ordered Ga$_{0.75}$Al$_{0.25}$N (space group P3m1) was studied in HSE06@PBE, where its theoretical band gap equals 3.5 eV. As measured, Ga0.75Al0.25N (alloy, amorphous) has an optical gap of 4.1 eV (film, from transmission cutoff near 300 nm, UV-visible transmission).
BiIn$_2$Sb (space group P4mm) was studied in PBE+D3(BJ), where its theoretical band gap equals 0.0 eV.